DFT results

MgCdZn2O4 (P3m1), P3m1 order with 30% unlike pairs; HSE06@PBE; calculated E_g: 1.81 eV